Calculated properties

According to LDA, MgHg3SeTe3 in R3m (remark: without LO-TO splitting) has a highest-frequency Γ mode without LO–TO splitting of 268 cm⁻¹.